Computed values

When LiNa2AgO2 (I4/mmm, no. 139) is calculated with MACE-MPA-0 (machine-learned potential), the volume is 16 Å³ per atom.
We ran r2SCAN on Hg5ZnSTe5 (P3m1, no. 156) and found that its volume is 33 Å³ per atom.